Simulation summary

## amorphous Ga-Zn oxide (Ga:Zn = 5:1), O atom (neighbours Ga at 1.77 Å (which has 4 O), Ga at 1.85 Å (4 O); 2.72 Å from the defect) at an O vacancy holding one H (charge 0; as H on metal; the missing O was bonded to 3 Ga; nearest metals Ga at 1.7 Å, Ga at 2.2 Å, Ga at 2.3 Å, Zn at 3.2 Å and Ga at 3.5 Å)
r2SCAN results
remark: not checked against measurements; a learned potential made the glass; this form is never the stable one in HSE06
¹⁷O isotropic hfcc: -22.2 MHz
¹⁷O hyperfine tensor eigenvalue closest to zero: -13.8 MHz
intermediate-magnitude principal component of the oxygen-17 hyperfine interaction: -13.9 MHz
¹⁷O hyperfine principal value (largest in magnitude): -38.8 MHz

## Nb(110) whose terrace holds 0.8 F atoms per nm², etch step *NbO + *F → NbOF(g) (the Nb is an adatom, and takes F from the terrace), surface area of 1.23 nm² per cell
RPBE//r2SCAN+rVV10 results
remark: not checked against measurements; the open-shell product is less sure
product desorption energy: 3.66 eV
energy to desorb the gaseous product from its lowest-energy adsorbed form found: 4.07 eV

## a free-standing (112) film of 8 cation layers cut from tetragonal (P42/nmc) ZrO2, indexed on a 3.6 × 3.6 × 5.2 Å cell, with 1 HCl taken up on each face per 37 Å² cell
r2SCAN+rVV10 results
remark: not checked against measurements; it may have no barrier to the lower form; sensitive to the arrangement of H; only metastable
mean metal–ligand bond distance ⟨d⟩ in metal layer 7 numbered from the termination with the higher vacuum level: 2.116 Å
mean metal–ligand bond distance ⟨d⟩ in metal layer 8 numbered from the termination with the higher vacuum level: 2.129 Å

## isolated neutral B–Ba atom pair, Φ = V/VC, with VC the bare-nucleus Coulomb repulsion, lowest electronic state found
scalar-relativistic r2SCAN results
remark: not checked against measurements
screening function χ at an internuclear separation of 1.6 Å: 0.00158
screening function χ at an internuclear separation of 1.8 Å: 0.000337
screening function χ at an internuclear separation of 2 Å: -0.000416
screening function χ at an internuclear separation of 2.2 Å: -0.000985

## Nb3Se4 (P63/m), r2SCAN lattice parameters and atomic positions
HSE06 + Boltzmann transport with a constant mean free path results
remark: not checked against measurements
relative resistivity change in a transverse magnetic field (orbital effect, averaged over three axes, B times mean free path of 100 T nm): 1.3 %
relative resistivity change in a transverse magnetic field (orbital effect, averaged over three axes, B times mean free path of 1000 T nm): 60 %
orbital Δρ/ρ (B ∥ I, three-axis average, Bℓ = 100 T nm): 0.70 %
orbital Δρ/ρ (B ∥ I, three-axis average, Bℓ = 1000 T nm): 25 %

## clean TiN(100) surface, bis(cyclopentadienyl)ruthenium adsorbed on a full inhibitor layer of acetic acid (bound by AcOH → C2H3O2* + ½ H2; 5.6 per nm²), surface cell area 1.78 nm², p = 10 Pa
transition-state theory on r2SCAN+rVV10 results
remark: not checked against measurements; with estimated vibrations
lg θeq for molecular adsorption at 250 °C, with no reactions considered: -7.9

## m-HfO2, vacancy-Si pair (VO–SiHf), charge -1, spin 1/2, on the O site with 3 Hf at a mean 2.08 Å, about C1 symmetry, nucleus: O with 3 Hf at 2.06 to 2.11 Å, 2.83 Å from the atom with the most spin
PBEsol on HSE06 geometries results
isotropic hyperfine interaction with the oxygen-17 nucleus: -33.5 MHz
anisotropic part b of the ¹⁷O hyperfine interaction (A∥ = a_iso + 2b): -3.79 MHz
nuclear quadrupole coupling constant of ¹⁷O: 0.89 MHz
site spin magnetisation (Voronoi-cell integration): 0.043 electrons

## O interstitial in amorphous In-Ga-O (In:Ga = 1:1), at a site where it rests at charge 0 as a peroxide ion, with O bonded to Ga at 1.97 Å, In at 2.23 Å, In at 2.53 Å, and O bonded to Ga at 1.85 Å, In at 2.34 Å
r2SCAN results
remark: a learned potential made the glass; not checked against measurements, and a related check on crystals missed; a single hole may be bound too weakly; one site in one model
acceptor level (0/-) below Ec: 0.76 eV
double acceptor level (-/2-) below Ec: 1.41 eV
acceptor level (0/-) above Ev: 0.81 eV
double acceptor level (-/2-) above Ev: 0.16 eV

## first-order saddle point along the gas-phase oxidative-addition pathway from RhH(CO)3 + NH3 to RhH2(NH2)(CO)3, via the spin-singlet route
ωB97X-D3(BJ) results
length of the breaking N–H bond: 1.58 Å
N–H Mayer BO (bond being broken): 0.36
Rh···N separation in the nascent bond: 2.12 Å
forming-bond Rh-N Mayer BO: 0.62
Rh···H separation in the nascent bond: 1.59 Å
forming-bond Rh-H Mayer BO: 0.61

## amorphous In-Ga-Zn-O (In:Ga:Zn = 1:3:6), In atom (with a share of the trapped electrons; neighbours O at 2.19, 2.19, 2.25, 2.25 and 2.28 Å; nearest metal Zn at 3.01 Å; 3.05 Å from the defect) at interstitial H (charge -1; as a hydroxyl; nearest metals Ga at 2.3 Å, Zn at 2.4 Å, Zn at 2.7 Å, Zn at 2.8 Å and In at 3.0 Å)
HSE06 ΔSCF on r2SCAN geometries results
remark: not checked against measurements; a learned potential made the glass; metals trap two of the electrons, and in HSE06 such forms are almost never as stable as charge +1; without the cell's charged background, about 0.2 eV higher per unit of positive charge
ΔBE(In 3d) relative to the In mean in the defect-free film: -0.44 eV

## layered hexagonal (held flat) GaN with Mg on 12.5% of the cation sites and Zr on 12.5% of the cation sites, stress-free, one quasi-random Ga36Mg6Zr6N48 cell
r2SCAN+rVV10 results
average effective coordination number of Ga: 3.7
mean bond length around Ga: 1.968 Å
average effective coordination number of Zr: 4.4
mean bond length around Zr: 2.098 Å
average effective coordination number of Mg: 4.3
mean bond length around Mg: 2.102 Å

## the reaction CH3CH2OH* → CH3CH2O* + H* on Mo(110)
harmonic transition-state theory on r2SCAN+rVV10//rev-vdW-DF2 results
remark: the same calculation in rev-vdW-DF2 missed its lab check on barriers
log10 kf(200 °C) in s⁻¹: 11.8
log10 kf(300 °C) in s⁻¹: 12.0
log10 kf(400 °C) in s⁻¹: 12.2
log10(k_rev/s⁻¹) at 300 °C, per site at unit coverages: -3.6
reactive sticking coefficient at 300 °C (log10): 0.0

## TiI4 on α-quartz SiO2(0001) with 9.7 geminal silanols per nm², molecularly adsorbed at 0.70 per nm²
ωB97M-V//r2SCAN+rVV10 results
remark: the same calculation in r2SCAN+rVV10 missed its lab check
ΔE_ads (negative means binding): -0.77 eV

## Nb–N bond cleavage in NbO(OH)2-NHNbO(OH)2 (a cluster model of an oxidized niobium nitride surface) by OH⁻ in aqueous solution, 1 M etchant, +3 explicit H2O, hydrolytic cleavage
ωB97M-V/SMD//B3LYP-D4 results
remark: this method missed its lab check; the metal has fewer neighbors than in many solids, so may react far more easily than its film; the metal may hold too few waters; ωB97M-V's barriers on metals are below measured ones; forms with a further bridge, which can be much lower, were left out
Gibbs energy of activation at 25 °C taken as the largest increase from the reactants or any preceding minimum: 54.4 kJ mol⁻¹
log₁₀(k_TST/s⁻¹) per bond (25 °C, [etchant] = 1 M): 3.3

## amorphous Ga2O3, Ga atom (neighbours O at 1.85, 1.85, 1.92, 1.93 and 2.14 Å; nearest metal Ga at 2.93 Å; 4.98 Å from the defect) at an O vacancy holding one H (charge 0; as H on metal; the missing O was bonded to 3 Ga; nearest metals Ga at 1.7 Å, Ga at 1.8 Å, Ga at 1.9 Å, Ga at 3.3 Å and Ga at 3.3 Å)
r2SCAN results
remark: a learned potential made the glass; this form is never the stable one in HSE06
s-channel spin population in the atom's projector augmented-wave sphere: 0.003 electrons
p component of the local spin magnetization in the PAW sphere: 0.002 electrons
local d spin magnetization in the PAW sphere: 0.001 electrons

## diamond cubic Si
HSE06 (partly with r2SCAN force constants) + Boltzmann transport (3- and 4-phonon and isotope scattering) results
remark: only informally compared with measurements
thermal conductivity (lattice part, 200 K): 314 W m⁻¹ K⁻¹
thermal conductivity (lattice part, 300 K): 174 W m⁻¹ K⁻¹
thermal conductivity (lattice part, 400 K): 121 W m⁻¹ K⁻¹
thermal conductivity (lattice part, 600 K): 73.4 W m⁻¹ K⁻¹
experimental value: thermal conductivity = 148 W/(m K) (fcc, 298 K)

## a free-standing (100) film of 2 cation layers cut from polar orthorhombic (Pca21) Hf0.5Zr0.5O2, polar axis c, Hf and Zr in alternate planes, with 2 × (O replaced by 2 F) on each face per 26 Å² cell
r2SCAN+rVV10 results
remark: not checked against measurements
interlayer spacing between cation layers 1 and 2 (numbered from the positively polarized surface): 2.669 Å

## Cu (Fm-3m), S at an interstitial site (S_i), in equilibrium with H2S and H2 at 1 bar each, compound phases excluded
PBEsol on rescaled r2SCAN geometries results
remark: not checked against measurements
base-10 logarithm of the solid solubility of sulfur at 100 °C in atoms per matrix atom: -40.8
base-10 logarithm of the solid solubility of sulfur at 400 °C in atoms per matrix atom: -23.7
base-10 logarithm of the solid solubility of sulfur at 800 °C in atoms per matrix atom: -15.7

## gaseous VS2, name: vanadium disulfide
r2SCAN-D4//ωB97X-D3(BJ) results
remark: not checked against measurements; not a one-electron transition, so may not be a spectrum's first strong band
anion vertical detachment energy: 2.87 eV

## isolated neutral Mo–Te atom pair, lowest-energy electronic solution found, head-on encounter, energy as ECM
scalar-relativistic MP2 results
remark: not checked against measurements
minimum approach distance at an energy of 1 eV: 1.990 Å
minimum approach distance at an energy of 3 eV: 1.903 Å
minimum approach distance at an energy of 10 eV: 1.734 Å
minimum approach distance at an energy of 30 eV: 1.523 Å
minimum approach distance at an energy of 100 eV: 1.231 Å
minimum approach distance at an energy of 300 eV: 0.962 Å

## gaseous bis(1-dimethylamino-2-methyl-2-propoxo)nickel (Ni(dmamp)2), Ni atom (bonded to 2 O and 2 N), single molecule in vacuum
r2SCAN+rVV10 results
Ni–O bond length: 1.83 Å
Ni–N bond length: 1.92 Å

## NiAl (Pm-3m), (111) cleavage, split across an interplanar gap of 0.83 Å, exposing nickel on one face and aluminum on the opposite face
r2SCAN results
decohesion energy without relaxation at a separation of 0.15 Å beyond the equilibrium interplanar spacing: 0.126 J m-2
decohesion energy without relaxation at a separation of 0.3 Å beyond the equilibrium interplanar spacing: 0.432 J m-2
decohesion energy without relaxation at a separation of 0.45 Å beyond the equilibrium interplanar spacing: 0.830 J m-2
decohesion energy without relaxation at a separation of 0.6 Å beyond the equilibrium interplanar spacing: 1.268 J m-2
decohesion energy without relaxation at a separation of 0.8 Å beyond the equilibrium interplanar spacing: 1.847 J m-2
decohesion energy without relaxation at a separation of 1.05 Å beyond the equilibrium interplanar spacing: 2.511 J m-2

## SrIrIn2 (Cmcm), geometry optimized at the r²SCAN level, axis convention a < c < b
LAK results
a-axis ρ₀λ figure of merit in the constant-mean-free-path approximation: 13.1 ×10⁻¹⁶ Ω m²
ρ₀λ product along b (constant mean free path approximation): 36.1 ×10⁻¹⁶ Ω m²
ρ₀λ product along c (constant mean free path approximation): 14.7 ×10⁻¹⁶ Ω m²
resistivity times electron mean free path (same λ for all states, from the directional mean of the conductivity): 17.5 ×10⁻¹⁶ Ω m²

## gas-phase dissociation TiCp(NMe2)⁻ → TiCp + NMe2⁻
ωB97M-V//ωB97X-D3(BJ) results
remark: not checked against measurements; a ground state's spin is unsure; more diffuse functions might bind the anion more
dissociation energy at 0 K: 3.22 eV